DFT results

## GeAs₂Te₄ (space group No. 166), spin polarisation off
r2SCAN+rVV10 results
B0: 40 GPa

## RhCrCuSe₄ (space group No. 74)
r2SCAN results
B0: 90 GPa

## L21 SnMnPd₂
r2SCAN results
B0: 141 GPa

## Ga₂Co₄FeV (space group No. 166)
r2SCAN results
B0: 196 GPa

## Ba2SrWO6 (space group C2/m)
r2SCAN results
B0: 114 GPa

## SrNaAsS₄ (space group No. 40)
r2SCAN+rVV10 results
B0: 33 GPa

## NiDy₃Si₂ (space group No. 62)
r2SCAN results
B0: 85 GPa

## wurtzite MgTe (space group P63mc)
r2SCAN+rVV10 results
B0: 38 GPa